First-principles data

PBEsol gives the rubidium sodium platinum carbide RbNaPtC2 (space group No. 156) (remark: without LO-TO splitting) a highest zone-center phonon of 1793 cm-1. PBEsol gives LuNi intermetallic (space group No. 221) an electron-phonon coupling constant λ of 0.253 and an electrons' mean free path at 300 K of 10.23 nm.